Computed values

KRb2F3 (C2/c) was studied in DFT (LDA) (remark: doubtful: it includes the strain energy of another functional's geometry), where its ΔH_mix relative to KF (Fm-3m) and RbF (Fm-3m) equals 6.528 meV per atom.

K5RbF6 (C2/m) was studied in HSEsol (remark: doubtful: it includes the strain energy of another functional's geometry), where its ΔH_mix relative to KF (Fm-3m) and RbF (Fm-3m) equals 3.937 meV per atom.